At the HSEsol level, a (101)-oriented tetragonal CaIr$_{2}$Zn$_{4}$ surface (space group #139) (thickness t = 12.3 Å) shows a work function of 4.8 eV.

According to r²SCAN, Cd substituting for Mg in MgYPd (space group P-62m) (1 in 9) has a lattice constant a of 7.471 Å, a lattice constant c of 4.031 Å, a mean distance from the doped site to its 12 nearest neighbours of 3.124 Å and a change in volume per atom of -0.093 %.

According to HSE03, the (010) surface of LaAuS2 (space group C2/m) (4.6 Å film) has an ionization energy of 6.1 eV.

At the HSE12s level, a (11$\bar{2}$0)-oriented rhombohedral RbAmO$_{2}$F$_{2}$ surface (space group #166) (thickness t = 8.5 Å) (remark: doubtful) shows a calculated band gap of 4.0 eV.

At the PET-OMat-S (machine-learned potential) level, a (110)-oriented tetragonal Ag$_{3}$Al$_{5}$ surface (space group #123) (thickness t = 10.1 Å) shows a surface energy of 0.9 J/m².

At the HSE06 level, a (10$\bar{1}$1)-oriented rhombohedral RuPt surface (space group #166) (thickness t = 7.0 Å) (remark: doubtful: it includes the strain energy of another functional's geometry) shows a surface energy of 2.4 J/m².

According to HSE06, the point defect V$_\text{N}$[0] in rhombohedral Zr$_{3}$N (space group #167) (32-atom simulation cell) has a density of states within about 0.4 eV of the Fermi level of 0.566 states/eV per atom.

At the r²SCAN level, a (101)-oriented tetragonal LaIn$_{6}$ surface (space group #125) (thickness t = 7.8 Å) shows a surface energy of 0.7 J/m².